DFT results

Sn(NMe2)4 adsorbed on hydroxylated hexagonal La2O3(0001), with 10.0 OH per nm², undissociated, 0.83 molecules/nm²
functional: HSE06-D3//r²SCAN+rVV10
remark: not checked against measurements; one of several forms of this termination; the surface is metastable, as it has a lower form; a bond of the surface opens
adsorption energy E_ads (negative = exothermic): -1.79 eV

fluorinated (-111) surface of monoclinic HfO2 with 18.3 F atoms per nm², C atom (bonded to 3 H and C; one of 2 alike) of intact adsorbed iPrOH, surface coverage 0.76 nm⁻²
functional: PBEsol ΔSCF on r²SCAN+rVV10 geometries
remark: not checked against measurements; the surface is metastable, as it has a lower form; a bond of the surface opens
core-level C 1s binding-energy shift (relative to C bonded to 3 H and C in gaseous iPrOH): 0.23 eV

Ca–Sr pair (neutral atoms, isolated), lowest-lying state found, central collision (b = 0), energy in the centre-of-mass frame
functional: scalar-relativistic Hartree-Fock
remark: not checked against measurements
minimum internuclear distance at a collision energy of 1 eV: 3.085 Å
minimum internuclear distance at a collision energy of 3 eV: 2.520 Å
minimum internuclear distance at a collision energy of 10 eV: 1.909 Å
minimum internuclear distance at a collision energy of 30 eV: 1.493 Å
minimum internuclear distance at a collision energy of 100 eV: 1.109 Å
minimum internuclear distance at a collision energy of 300 eV: 0.824 Å

solid Zn(tmeda)(C8H4F3O2S)2 (C8H4F3O2S has SMILES O=C(C=C([O-])C(F)(F)F)c1cccs1), 4 formula units per primitive cell of the P21/c molecular crystal
functional: rev-vdW-DF2
density: 1.570 g/cm3
length of the crystallographic unique axis: 15.151 Å
lowest zone-center optical phonon frequency: 14 cm-1

uncovered Ge(100)-p(2×2) with buckled surface dimers, reaction MoO2Cl* → MoO2* + Cl* (further dissociation; following MoO2Cl2 → MoO2Cl* + Cl*; the grafted Mo is bonded to three Ge of the surface), lateral cell area of 1.28 nm²
functional: RPBE//r²SCAN+rVV10
remark: not checked against measurements
reaction energy: 0.78 eV

InGaZnO4 with an amorphous structure, Ga atom (bonded to 4 O; to 5 O without the defect; 2.06 Å from the defect) at an O vacancy (charge +2; the missing O was bonded to 1 In, 1 Ga and 2 Zn; nearest metals Zn at 1.9 Å, Ga at 2.1 Å, Zn at 2.5 Å, In at 3.0 Å and Ga at 3.1 Å)
functional: LAK on r²SCAN geometries
remark: such values missed their lab check; a learned potential made the glass
C_Q(⁷¹Ga): 32.0 MHz

non-crystalline In–Ga–Zn oxide with [In]:[Ga]:[Zn] = 2:1:1, nearest metal to an H on metal at an O vacancy holding one H (charge -1; with two electrons trapped on metals)
functional: r²SCAN ΔSCF
remark: not checked against measurements; a learned potential made the glass; without the cell's charged background, about 0.2 eV higher per unit of positive charge; most sites may ionize in a larger cell; some sites include a lasting rearrangement of the glass; most sites are probably less stable than at charge +1
In 3d binding energy minus its mean value in the defect-free film (averaged over 4 In sites): -0.03 eV
ΔE_B(In 3d) relative to the In average in the defect-free film (minimum of 4 In sites): -0.32 eV
shift in In 3d core-electron binding energy (ΔCEBE) from the In average of the film without defects, maximum of 4 indium sites: 0.15 eV
Zn 2p binding energy minus its mean value in the defect-free film (averaged over 6 Zn sites): 0.17 eV
ΔE_B(Zn 2p) relative to the Zn average in the defect-free film (minimum of 6 Zn sites): -0.11 eV
shift in Zn 2p core-electron binding energy (ΔCEBE) from the Zn average of the film without defects, maximum of 6 zinc sites: 0.31 eV

N-incorporated SiO2 on 4H-SiC(11-20), model's 12 Si atoms bonded to three C and one N in the 4H-SiC in a stack
functional: PBEsol on HSE06 geometries
remark: atoms' shifts narrowly missed their lab check; one small model of the interface; the frozen core made Si's shifts 12% too large in test molecules
mean initial-state Si 2p binding-energy shift (relative to the mean line inside the 4H-SiC): 0.21 eV
lowest initial-state Si 2p binding-energy shift (relative to the mean line inside the 4H-SiC): 0.10 eV
highest initial-state Si 2p binding-energy shift (relative to the mean line inside the 4H-SiC): 0.31 eV

amorphous In-Ga-Zn oxide (In:Ga:Zn = 2:2:1), O atom (bonded to 3 In; 3.95 Å from the defect) at interstitial H (charge -1; as H on metal; nearest metals In at 1.8 Å, In at 2.0 Å, Ga at 2.8 Å, In at 3.1 Å and Zn at 3.2 Å)
functional: r2SCAN
remark: not checked against measurements; a learned potential made the glass; usually not the lowest form at this charge; without the cell's charged background, about 0.2 eV higher per unit of positive charge; with the core hole its sign may differ
initial-state chemical shift of the O 1s binding energy from its mean in the defect-free film: -0.42 eV
defect-induced initial-state shift in the O 1s binding energy of the same atom: -0.18 eV

non-crystalline In–Ga–Zn oxide with [In]:[Ga]:[Zn] = 3:1:1, O atom (bonded to 2 In and 2 Ga; 3.28 Å from the defect) at interstitial H (charge -1; as H on metal; nearest metals Ga at 1.6 Å, Ga at 2.1 Å, Ga at 3.1 Å, In at 3.2 Å and In at 3.2 Å)
functional: LAK on r²SCAN geometries
remark: such values missed their lab check; a learned potential made the glass; usually not the lowest form at this charge
C_Q (e²qQ/h) of ¹⁷O: -2.09 MHz

CH3CH2OH adsorbed on the Co(0001) surface
functional: rev-vdW-DF2
remark: this method missed its lab check on binding energies
harmonic-oscillator adsorption free energy at 10 Pa, 200 °C: 0.56 eV
harmonic-oscillator adsorption free energy at 10 Pa, 300 °C: 0.80 eV
harmonic-oscillator adsorption free energy at 10 Pa, 400 °C: 1.03 eV

2H-WS2 (P63/mmc) substitutionally doped with arsenic to 7.7×10²⁰ cm⁻³ (2.08% of the sulfur sites), non-SOC calculation, bulk layered phase, ordered array of charge-neutral dopants, undoped lattice constants from r2SCAN+rVV10
functional: r²SCAN on r²SCAN+rVV10 geometries
remark: the same calculation in HSE06 missed its lab check
Drude optical mass parallel to c for the rigid valence bands of the undoped host with the same number of holes: 0.957 m₀
optical effective mass in the plane normal to c of the pure host with the Fermi level rigidly shifted to give the same hole density: 0.728 m₀

ZnO in the NaCl (B1) structure containing 16.7% strontium on the metal sites, σ = 0, single SQS configuration, Zn40Sr8O48
functional: r²SCAN+rVV10
mean Bader net atomic charge on zinc: 1.29 e
mean Bader net atomic charge on strontium: 1.55 e
mean Bader net atomic charge on oxygen: -1.33 e

N occupying the oxygen site in amorphous 2:1:2 In-Ga-Zn oxide, charge +1, as N bonded to an O, with O bonded to Ga at 1.84 Å, Zn at 2.03 Å, and N bonded to Zn at 1.89 Å, In at 2.23 Å, In at 2.23 Å
functional: r2SCAN
remark: a learned potential made the glass
bond length d(O-N): 1.527 Å
ω_max of the defect (harmonic, host fixed): 771 cm-1
Bader partial charge on that oxygen: -0.91 e
Bader partial charge on that nitrogen: -0.86 e

bare α-Al2O3(0001), recoil ejection of Al from the surface, kick along the outward normal to the Al atom, which has 6 Al-O bonds to the surface and lies 1.01 Å below the highest atom, 1.37 nm² cell at 0 K
functional: r²SCAN molecular dynamics
remark: not checked against measurements; it probably has to squeeze past another atom; from the kinematics of one elastic head-on hit from behind, so not a sputtering threshold
E_min for He ions to deliver the threshold recoil: 54.5 eV
E_min for Ne ions to deliver the threshold recoil: 25.1 eV
E_min for Ar ions to deliver the threshold recoil: 25.5 eV
E_min for Kr ions to deliver the threshold recoil: 33.3 eV
E_min for Xe ions to deliver the threshold recoil: 43.4 eV
threshold electron energy for knock-on ejection: 244 keV

monoclinic (P21/c) ZrO2 with Al on 12.5% of the cation sites and compensating vacancies on 3.12% of the O sites, with the dopants filling adjacent cation planes in turn, normal to the polar phase's b axis, stress-free, Zr28Al4O62 cell
functional: PBEsol
remark: not checked against measurements
direction-averaged optical permittivity: 4.99

the gas-phase reaction Al(CH3CH(CH2)CH3)2F → Al(CH3CH(CH2)CH3)(CH3CHCH2)F + CH3
functional: r²SCAN+rVV10//PBE0-D3(BJ)
remark: not checked against measurements
reaction enthalpy Δ_rH at T = 298 K: 287.7 kJ/mol

gaseous CHF2Cl, name: chlorodifluoromethane
functional: B2GP-PLYP-D3(BJ)//ωB97X-D3(BJ)
remark: not checked against measurements; not a one-electron transition, so may not be a spectrum's first strong band
VDE (anion optimizes to a loose complex of fragments): 4.10 eV

Al(CH3CH(CH2)CH3)I2(ads) on gamma-TiAl(110) (Al-terminated)
functional: detailed balance with unit sticking on rev-vdW-DF2
remark: this method missed its lab check on binding energies; some starts fell apart, so it may be short-lived
lg(k_des/s⁻¹) at T = 200 °C: -2.2
lg(k_des/s⁻¹) at T = 300 °C: 1.3
lg(k_des/s⁻¹) at T = 400 °C: 3.8

ferroelectric t-BaTiO3(001) (P4mm) between (001)-oriented platinum plates with no voltage across them, thickness 17 cation planes, terminated by BaO, in-plane biaxial strain -2%, face-centered cubic platinum strained to match the ferroelectric, abrupt junctions, single-domain state
functional: r²SCAN+rVV10
remark: the same calculation in HSE06 missed its lab check
electron SBH at the interface on the tail side of the polarization vector: 0.43 eV
electron barrier height for polarization directed toward the interface: 0.90 eV
p-type Schottky barrier with polarisation pointing away from the interface: 1.86 eV
hole barrier Φ_h at the interface with positive bound polarization charge: 1.39 eV

gaseous IrI⁻, quartet, anion of: iridium monoiodide
functional: B2GP-PLYP-D3(BJ)//ωB97X-D3(BJ)
remark: a ground state's spin is unsure
doublet–quartet electronic energy gap (E_D − E_Q): 0.17 eV

pristine W(100), one impact of a neutral 25 eV He atom, normal incidence, impact parameters 1.46 and 1.59 Å to two top-layer W atoms, slab at 0 K, depth measured from the topmost host atom, positive inward
functional: r²SCAN molecular dynamics
remark: one trajectory, not a mean
PE gain (t = 97.1 fs): 7.34 eV
PE gain (t = 142.6 fs): 5.12 eV
PE gain (t = 226.6 fs): 5.45 eV

oxygen interstitial (O_i) in amorphous In-Zn oxide with In:Zn = 2:1, at a site where it rests at charge 0 as a peroxide ion, with O bonded to In at 2.21 Å, In at 2.27 Å, In at 2.27 Å, and O bonded to In at 2.09 Å, In at 2.36 Å, In at 2.64 Å, Fermi level at the conduction band minimum, against ½O2
functional: HISS
remark: a learned potential made the glass; not checked against measurements, and a related check on crystals missed; one site in one model
energy of formation for charge state 0: 0.82 eV
energy of formation for charge state -2: -1.40 eV

gas-phase dissociative ionization e⁻ + HfCp2Br2 → HfCpBr2⁺ + Cp + 2 e⁻
functional: r²SCAN-D4//ωB97X-D3(BJ)
remark: not checked against measurements
thermodynamic threshold energy at 0 K: 10.46 eV